DFT results

| Formula | System | Method | Remark | Result |
|---|---|---|---|---|
| corundum (Al₂O₃) | N atom occupying an O lattice site (N_O), charge 0, spin 1/2, about C2 symmetry, nucleus: Al with 5 O at 1.86 to 2.00 Å and 1 N at 1.89 Å, 1.89 Å from the atom with the most spin, mean of 2 alike | HSE06 | - | ²⁷Al C_Q -5.78 MHz; η_EFG 0.42; local spin population from Voronoi analysis 0.003 electrons; atomic s spin population ρ_s (PAW sphere) -0.002 electrons; PAW-sphere p spin population of the atom -0.003 electrons; N_d↑ − N_d↓ in the atom's PAW sphere 0.002 electrons |
| wurtzite AlN | H-H pair (Hᵢ–Hᵢ), charge -1, spin 1/2, about C3v symmetry, nucleus: Al with 4 N at 1.84 to 1.91 Å, 3.97 Å from the atom with the most spin, mean of 3 alike | r2SCAN on HSE06 geometries | this charge is never the stable one | ²⁷Al C_Q 2.73 MHz; local spin population from Voronoi analysis 0.016 electrons |